First-principles data

r²SCAN+rVV10 predicts that the reaction pyridine → C5H4N* + H* (by C-H scission) on clean platinum (111) surface (1.07 nm² surface unit cell) (remark: its electronic state is in doubt) has a QTAIM charge of the reacting Pt atom at the transition state of 0.05 e, a QTAIM charge of the reacting C atom at the transition state of 0.36 e and a QTAIM charge of the reacting H atom at the transition state of 0.08 e.